Crystal	Case	Functional	Remark	Result
bare TiN(100) slab	reaction SiH3(NSi2H6) → SiH2(NSi2H6)* + H*, 1.16 nm² cell	r2SCAN+rVV10	-	zero-point correction to the activation energy measured from the separated reactants -0.06 eV
amorphous Ta2O5 with 4.7 OH per nm², carrying the product of O-H* + Ru(EtCp)(dmpd) → O-Ru(EtCp)* + Hdmpd	H2 adsorbed, 1.27 nm² cell	rev-vdW-DF2//r2SCAN+rVV10	not checked against measurements; a bond of the adsorbed molecule is much longer than in the gas; one patch of a glass that a learned potential made; the precursor's own reaction is doubtful; the slab has a lower form	energy of molecular adsorption, with negative values meaning bound -0.37 eV
pristine Ru(0001)	bis(ethylcyclopentadienyl)ruthenium adsorbed on a full inhibitor layer of phenol (bound by phenol → C6H5O* + ½ H2; 2.5 per nm²), 1.57 nm² cell, gas at 10 Pa	transition-state theory on rev-vdW-DF2//r2SCAN+rVV10	not checked against measurements; with estimated vibrations	log10 θ<sub>eq</sub> of the intact molecule at 250 °C, neglecting reactions -7.2
Si0.5Ge0.5(100)-(2×1), with one H on each dimer atom	reaction Si-H* + MoF6 → Si-MoF5* + HF, 1.22 nm² cell, gas at 10 Pa	transition-state theory on r2SCAN+rVV10	this method missed its lab check on sticking probabilities; a higher saddle may lie on the way; a structure isn't fully relaxed; an electron probably moves on adsorption; one random arrangement of the alloy; with estimated vibrations	log10 of the attempt frequency for reaction from the adsorbed state in s⁻¹ at 250 °C 12.3; log10 of the forward rate constant from the adsorbed state (s⁻¹) at 250 °C 1.8
bare W<sub>2</sub>N(001) (tetragonal, β-Mo<sub>2</sub>N-type)	reaction Hf(NMe2)4 → C8H23HfN4* + H* (by C-H scission, on the surface's metal atoms; Hf(NMe2)4 = tetrakis(dimethylamido)hafnium), 1.46 nm² cell	r2SCAN+rVV10	the slab has a lower form	Bader charge on the reacting W atom in the transition state 1.11 e; Bader charge on the reacting C atom in the transition state 0.15 e; Bader charge on the reacting H atom in the transition state -0.17 e
amorphous SiO2 with 4.1 OH per nm²	reaction O-[C10H23Si]* + HfCp(NMe2)3 → O-Hf(C5H5)(NMe2)2* + [C10H23Si]NMe2 (HfCp(NMe2)3 = (cyclopentadienyl)tris(dimethylamido)hafnium) at a full inhibitor layer of (dimethylamino)dimethyl(octyl)silane (bound by SiMe2(nOct)(NMe2) + H* → SiC10H23* + C2H7N; 2.8 per nm²), 1.45 nm² cell, gas at 10 Pa	transition-state theory on HSE06-D3(BJ)//r2SCAN+rVV10	not checked against measurements; a higher saddle may lie on the way; an unconfirmed saddle; one patch of a glass that a learned potential made; the slab has a lower form; with estimated vibrations	Arrhenius parameter E<sub>a</sub> for the rate constant from the adsorbed state at 250 °C 3.98 eV; log10 of the forward rate constant from the adsorbed state (s⁻¹) at 250 °C -28.1; log10 of the reaction probability per surface collision at 250 °C -37.9
pristine W(110)	reaction Hf(NMe2)4 → Hf(NMe2)3* + NMe2* (Hf(NMe2)4 = tetrakis(dimethylamido)hafnium) at a full inhibitor layer of 1-octanethiol (bound by OctSH → C8H17S* + ½ H2; 6.1 per nm²), 1.48 nm² cell, gas at 10 Pa	transition-state theory on rev-vdW-DF2//r2SCAN+rVV10	not checked against measurements; from a constrained structure, not a true saddle; the final products' energy is unknown; the inhibitors move aside, over an unknown barrier; with estimated vibrations	log10 of the site-normalized net reaction rate in s⁻¹ at 150 °C, with competing channels neglected -185.4; log10 of the site-normalized net reaction rate in s⁻¹ at 250 °C, with competing channels neglected -151.3; log10 of the site-normalized net reaction rate in s⁻¹ at 350 °C, with competing channels neglected -128.1
β-Si3N4(0001) with 6.0 Si-H and 6.0 NH per nm²	reaction N-H* + Hf(NMe2)4 → N-Hf(NMe2)3* + HNMe2 (Hf(NMe2)4 = tetrakis(dimethylamido)hafnium), 1.50 nm² cell	r2SCAN+rVV10	not checked against measurements	net reaction energy with reactants and products at infinite separation -0.30 eV; reaction energy from the separated reactants to the separated products, with the surface annealed -0.64 eV